crystal	space group	system	theory	remark	result
aqueous cleavage of the Ge-O bond of Ge(GeH3)3-OGeH3 (a cluster model of germanium's native oxide) by HF with H3O⁺	-	3 additional explicit water molecules, 1 M preassociated etchant, associative pathway	LC-ωPBE-D3(BJ)/SMD//B3LYP-D4	this method missed its lab check; the change with temperature is unreliable	log10 of the Eyring rate per bond in s⁻¹ (80 °C, 1 mol/L of preassociated etchant) 9.3
Si-Sn bond oxidation intermediate of SiH₂(OH)-SnH₃ (cluster model of SiGeSn) with HO₂⁻ in aqueous solution	-	3 further explicit waters, etchant at 1 mol/L, multistep oxidation; at this point: adduct	ωB97M-V/SMD//B3LYP-D4	-	Si-Sn Wiberg bond order (bond to the leaving group) 0.45; intrinsic atomic orbital charge on the central Si 1.17 e; intrinsic atomic orbital charge on the leaving Sn 0.04 e
ScAl₇N₈	Cm	Ba at the Al position, ordered alloy, Wyckoff position 2a, coordinated by 4 N at an average distance of 1.91 Å	r2SCAN	-	Bader charge of the Ba atom (defect charge -1) 1.28 e
amorphous 1:2:1 indium-gallium-zinc oxide	-	O atom (of a hydroxyl; neighbours In at 2.17 Å (which has 6 O), In at 2.21 Å (6 O), In at 2.63 Å (5 O); H at 0.972 Å; 0.97 Å from the defect) at an O vacancy with two H 2.2 and 4.7 Å away (charge +2; as one H on metal and a hydroxyl; the missing O was bonded to 2 In, 1 Ga and 1 Zn; the metals nearest to the vacant site are Zn at 2.0 Å, Ga at 2.1 Å, In at 2.5 Å, In at 2.9 Å and Ga at 3.2 Å)	HSE06 ΔSCF on r2SCAN geometries	a learned potential made the glass; without the cell's charged background, about 0.2 eV higher per unit of positive charge	core-level O 1s binding-energy shift (relative to its element's mean in the defect-free film) 1.42 eV
*Ir(CH₂CHCH₂)(CO)₃ → *Ir(CH₂CCH₂)(CO)₃ + *H on NH*-precovered Ir(111), 5.6 NH* nm⁻²	-	slab area 1.61 × 10⁻¹⁴ cm² per cell	harmonic transition-state theory on optB88-vdW//rev-vdW-DF2	the same calculation in rev-vdW-DF2 missed its lab check on clean surfaces' barriers; a bond is so stretched that an adsorbate may be little more than its pieces; a ligand is bound by another atom than usual; the layer rearranges into a higher form than its reference, and a lower one may exist; an adsorbed state may be short-lived; the layer has a lower arrangement that the search missed; the search may have missed a lower arrangement of the layer; may be too fast, as any rise to the separated fragments isn't counted	log10 of the forward rate constant in s⁻¹ (200 °C) 10.1; log10 of the forward rate constant in s⁻¹ (300 °C) 10.6; log10 of the forward rate constant in s⁻¹ (400 °C) 11.0
amorphous indium-zinc oxide (1:3 In:Zn)	-	O atom (bonded to 4 In; 3.36 Å from the defect) at interstitial H (charge -1; as H on metal; nearest metals Zn at 1.7 Å, In at 1.9 Å, Zn at 2.2 Å, In at 2.5 Å and Zn at 2.9 Å)	LAK on r2SCAN geometries	such values missed their lab check; a learned potential made the glass; usually not the lowest form at this charge	quadrupole coupling C_Q of ¹⁷O 1.92 MHz
single Al adatom at a B-type step on Al(111) with Ge in every other edge site	-	-	transition-state theory on r2SCAN+rVV10	this method missed its lab check on barriers; the adatom is metastable, as it's lower once it enters or rearranges the surface; the added element's arrangement is assumed	rate per path of hopping along the step's foot (25 °C) 2.1e+07 s⁻¹; rate per path of hopping along the step's foot (100 °C) 2.3e+08 s⁻¹; rate per path of hopping along the step's foot (250 °C) 3.5e+09 s⁻¹; rate per path of hopping along the step's foot (400 °C) 1.6e+10 s⁻¹
reactant complex of the gas-phase ligand exchange NbH3Cp2 + Al(CH3)3 → NbH3(CH3)Cp + Al(CH3)2Cp	-	singlet spin state	ωB97M-V//ωB97X-D3(BJ)	not checked against measurements	enthalpy at 298 K relative to the separated reactants -68.2 kJ/mol